compound & case & functional & remark & E$_t$ − E$_v$ (+1/0), 4H-SiC [eV] & E$_t$ − E$_v$ (0/-1), 4H-SiC [eV] \\
\hline
interstitial H defect in the near-interface region of a SiO$_2$/4H-SiC(1$\bar{1}$00) stack & d = 1.8 Å from interface 2 into a-SiO$_2$, bonding: 1 O (q = +1), 1 O (q = -1) & HISS & one site in one model; involves a charge that breaks a bond of the interface's own; the H stays a proton, with its electrons on the stack's own atoms; the same calculation in HSE06 missed its lab check & 1.12 & 1.98 \\